Simulation summary

low-density amorphous InGaZnO4 (5.53 g/cm³), O atom (bonded to 1 In, 1 Ga and 1 Zn; 3.85 Å from the defect) at interstitial H (charge -1; as a hydroxyl; nearest metals Ga at 2.3 Å, Zn at 2.6 Å, In at 2.8 Å, In at 2.8 Å and Zn at 2.9 Å) by LAK on r2SCAN geometries (remark: such values missed their lab check; a learned potential made the glass; it may ionize in a larger cell; metals trap two of the electrons, and in HSE06 such forms are almost never as stable as charge +1; includes a lasting rearrangement of the glass) → ¹⁷O quadrupole coupling constant (C_Q) 5.10 MHz
orthorhombic HfO2 (space group Pca21), native O interstitial (O_i), charge -1, spin 1/2, about C1 symmetry, nucleus: O with 1 O at 2.00 Å and 4 Hf at 2.07 to 2.88 Å, part of the defect and with the most spin by PBEsol on HSE06 geometries (remark: this charge is never the stable one; the electron may be partly the host's own) → ¹⁷O isotropic hyperfine coupling constant -41.0 MHz, electron–nuclear dipolar coupling constant T for ¹⁷O (A∥ = A_iso + 2T) -76.2 MHz, ¹⁷O quadrupolar coupling constant CQ -6.69 MHz, Voronoi spin population of the atom 0.475 electrons